Calculated properties

N2O adsorbate on Rh(111) precovered with acetylacetonate (acac) at an areal density of 1.9 nm⁻², 1.57 nm² cell, acac: acetylacetonate
functional: rev-vdW-DF2
net Bader charge on the adsorbate: -0.66 e
work function change on adsorption: 0.20 eV
highest harmonic wavenumber of the adsorbate: 1532 cm-1

N2H4 on unpassivated GaN(10-10), molecular adsorption, coverage 1.01 nm⁻²
functional: r²SCAN+rVV10
net Bader charge on the adsorbate: 0.12 e
vacuum level shift on adsorption: -1.41 eV

C2H6 on unpassivated hexagonal La2O3(0001), molecular adsorption, coverage 0.83 nm⁻²
functional: r²SCAN+rVV10
net Bader charge on the adsorbate: -0.02 e
vacuum level shift on adsorption: -0.13 eV

Sn(NMe2)4 adsorbed on hydroxylated monoclinic HfO2(001), with 7.6 bridging OH per nm², coverage 0.95 per nm², intact
functional: r²SCAN+rVV10
remark: at best metastable, as a reacted form is lower in r2SCAN+rVV10
net Bader charge on the adsorbate: 0.13 e
vacuum level shift on adsorption: -0.68 eV

BMe3 adsorbed on bare monoclinic ZrO2(-111), molecular adsorption, coverage 0.75 nm⁻²
functional: r²SCAN+rVV10
net Bader charge on the adsorbate: 0.02 e
vacuum level shift on adsorption: -0.10 eV

ZrCl4/β-Si3N4(10-10) adsorption system with site densities of 4.5 per nm² for NH2 and 4.5 per nm² for NH, molecular adsorption, coverage 0.76 nm⁻²
functional: r²SCAN+rVV10
net Bader charge on the adsorbate: -0.23 e
vacuum level shift on adsorption: 1.63 eV

SiH3SiH2 on Si-terminated tetragonal MoSi2(112) with 2.4 (CH3)3CN nm⁻² preadsorbed, 1.65 nm² of surface per periodic cell
functional: rev-vdW-DF2
net Bader charge on the adsorbate: -0.13 e
work function change on adsorption: 0.25 eV
highest harmonic wavenumber of the adsorbate: 2151 cm-1

AlFI3 adsorbed on Al-terminated D023-ZrAl3(110)
functional: rev-vdW-DF2
remark: some starts fell apart, so it may be short-lived
net Bader charge on the adsorbate: -0.88 e
work function change on adsorption (one adsorbate per 1.47 nm²): 0.39 eV
highest harmonic wavenumber of the adsorbate: 570 cm-1

SiCl adsorbed on Si-terminated tetragonal WSi2(112) precovered with 14.5 O per nm², 1.24 nm² cell
functional: rev-vdW-DF2
remark: the surface itself rearranges; the layer rearranges into a higher form than its reference, and a lower one may exist; the layer has a lower arrangement that the search missed; may include a further rebuilding of the surface
net Bader charge on the adsorbate: -0.04 e
work function change on adsorption: 0.05 eV
highest harmonic wavenumber of the adsorbate: 558 cm-1

CH3CH(CH2)CH3 adsorbed on Al-terminated NiAl(100)
functional: rev-vdW-DF2
net Bader charge on the adsorbate: -0.81 e
work function change on adsorption (one adsorbate per 1.0 nm²): -0.27 eV
highest harmonic wavenumber of the adsorbate: 2997 cm-1

atomic Si adsorbed on Ru/Si-terminated CsCl-type RuSi(110) precovered with 6.2 P per nm², 0.97 nm² of surface per periodic cell
functional: rev-vdW-DF2
net Bader charge on the adsorbate: 0.37 e
work function change on adsorption: -0.03 eV
highest harmonic wavenumber of the adsorbate: 295 cm-1

ScI–ScSi(010) adsorption system (scandium/silicon surface termination, Miller indices in the c < a < b setting)
functional: rev-vdW-DF2
net Bader charge on the adsorbate: -0.08 e
work function change on adsorption (one adsorbate per 1.16 nm²): 0.49 eV
highest harmonic wavenumber of the adsorbate: 216 cm-1

Al(C2H5)3 adsorbed on Al-terminated θ-CuAl2(001) precovered with 1.1 iPr-amd per nm², 1.83 nm² cell, iPr-amd: N,N'-diisopropylacetamidinate
functional: rev-vdW-DF2
remark: the surface itself rearranges; the layer rearranges into a higher form than its reference, and a lower one may exist
net Bader charge on the adsorbate: -0.33 e
work function change on adsorption: 0.08 eV
highest harmonic wavenumber of the adsorbate: 2998 cm-1

adsorbed CHOH on the iridium (211) surface already bearing 1.6 methylcyclopentadienyl groups per square nanometer, 1.82 nm² of surface per periodic cell
functional: rev-vdW-DF2
net Bader charge on the adsorbate: -0.17 e
work function change on adsorption: 0.05 eV
highest harmonic wavenumber of the adsorbate: 3341 cm-1

CH3CHCH2N(CH3)CH3 adsorbed on Ni/Si-terminated NiSi(010) (axes b < a < c)
functional: rev-vdW-DF2
net Bader charge on the adsorbate: -0.69 e
work function change on adsorption (one adsorbate per 1.16 nm²): -1.24 eV
highest harmonic wavenumber of the adsorbate: 3029 cm-1

C2H4/monolayer WSe2, freestanding, molecular adsorption, coverage 0.66 nm⁻²
functional: r²SCAN+rVV10
net Bader charge on the adsorbate: 0.00 e
vacuum level shift on adsorption: -0.03 eV